Computed values

Li2TeS3 (P21/c) by hybrid DFT (HSE06) => net magnetic moment μ 0.00 Bohr magnetons per atom
NbRu2Zn (Fm-3m, no. 225) by DFT (r2SCAN) => net magnetic moment μ 0.00 Bohr magnetons per atom
Ni3GaTe2 (P63/mmc) by r2SCAN+rVV10 => net magnetic moment μ 0.00 Bohr magnetons per atom
LaLuW2N6 (Pc, no. 7) by r2SCAN+rVV10 => net magnetic moment μ 0.00 Bohr magnetons per atom
Hf3Pd4Bi4 (Amm2, no. 38) by DFT (r2SCAN) => net magnetic moment μ 0.00 Bohr magnetons per atom
V4AlGeC2 (P-6m2) by DFT (r2SCAN) => net magnetic moment μ 0.00 Bohr magnetons per atom
Li2SiF6 (R3, no. 146) by DFT (r2SCAN) => net magnetic moment μ 0.00 Bohr magnetons per atom
RbAg3Nb4O12 (Pm, no. 6) by DFT (r2SCAN) => net magnetic moment μ 0.00 Bohr magnetons per atom
MgSn (P4/mmm) by DFT-PBEsol => net magnetic moment μ 0.00 Bohr magnetons per atom
SrMg4Sb2Te2 (R-3m) by r2SCAN+rVV10 => net magnetic moment μ 0.00 Bohr magnetons per atom
Zn3Ge2Te5 (P3m1, no. 156) by r2SCAN+rVV10 => net magnetic moment μ 0.00 Bohr magnetons per atom
Hg2TiTe4 (I-4, no. 82) by r2SCAN+rVV10 => net magnetic moment μ 0.00 Bohr magnetons per atom
BiCrF6 (R-3, no. 148) by r2SCAN+U (remark: the magnetic order is undecided) => net magnetic moment μ 0.38 Bohr magnetons per atom
Mg2Rh2BeZn (P4/mmm, no. 123) by DFT (r2SCAN) => net magnetic moment μ 0.00 Bohr magnetons per atom
Na2BiSb (Fm-3m) by DFT (r2SCAN) => net magnetic moment μ 0.00 Bohr magnetons per atom
NaAlTe2 (Pna21, no. 33) by DFT (r2SCAN) => net magnetic moment μ 0.00 Bohr magnetons per atom